Calculated properties

At the r2SCAN+U+rVV10 level, trigonal CsKMoBr6 in No. 149 shows a mean electron mass of 6.50 electron masses.
According to r2SCAN+U, CaCuGe2O6 in C2/c has a nearest neighbours (Ge–O) of 1.74 Å, a nearest neighbours (Cu–O) of 1.88 Å and a nearest neighbours (Ca–O) of 2.28 Å.
According to r2SCAN, orthorhombic La2ZnScSe5 in No. 36 has a quadrupole coupling size (Sc) of 2.43 MHz and a highest NQR line (Sc) of 0.465 MHz.
According to r2SCAN, orthorhombic Au4GaSn5 in No. 71 has a permittivity at 633 nm (ε1) of -20 and a permittivity at 633 nm (ε2) of 20.
According to r2SCAN+rVV10, triclinic C7H6ClNO4S in No. 2 has an energy above hull of 441 meV/atom, a cohesive energy of 4.67 eV/atom and a density of 1.84 g/cm³.
According to r2SCAN, rhombohedral LuB6O9(OH)3 in No. 161 has an electrons per atom (filled shells, B 2p) of 1.1, a band centre from the valence band top (filled shells, B 2p) of -5.01 eV, an electrons per atom (filled shells, O 2p) of 4.9 and a band centre from the valence band top (filled shells, O 2p) of -3.02 eV.
At the r2SCAN+rVV10 shifted to the HSE06 gap level, rhombohedral K2AgIrBr6 in No. 148 shows a computed onset above band gap of 0.30 eV, an onset of direct absorption at 10 per μm of 3.34 eV, a direct absorption at 589 nm of 0.00 per μm and an efficiency of an ideal solar cell 0.5 μm thick by direct absorption of 11.9 %.
According to r2SCAN, orthorhombic Ta2NbMoB4 in No. 38 has an interband ε2 (3 eV) of 14 and an interband ε2 (5 eV) of 14.
According to r2SCAN, monoclinic MgFe3P2 in No. 12 has a mean Bader charge (Mg) of 1.67 e, a mean Bader charge (Fe) of 0.22 e and a mean Bader charge (P) of -1.17 e.
According to r2SCAN, monoclinic AcGaZrO5 in No. 15 has an energy above hull of 20 meV/atom, a cohesive energy of 6.52 eV/atom, a density of 6.70 g/cm³ and a formation energy with spin-orbit coupling of -3.239 eV/atom.
At the r2SCAN level, cubic BaPd4F12 in No. 229 shows a permittivity at 633 nm (ε1) of 0.31 and a permittivity at 633 nm (ε2) of 7.5.
At the r2SCAN+rVV10 level, orthorhombic Ca2InAlSe5 in No. 36 shows a computed band gap of 1.8 eV.
According to r2SCAN, orthorhombic DyCoGa in No. 62 has a mean spins with what they induce (Co) of 1.08 μB.
According to r2SCAN+rVV10, In(SeH)Se in Cc has a mean electron mass of 0.19 electron masses.
According to r2SCAN+rVV10, tetragonal Ga2GeBi in No. 122 has a states at the Fermi level of 0.52 per eV per atom.
According to r2SCAN+U, monoclinic MgMn2O4 in No. 8 has a net moment of 0.0 μB per atom. In experiments on MgMn2O4 (phase not stated), the saturation moment per atom is 0.029 μB (4.2 K, approximate).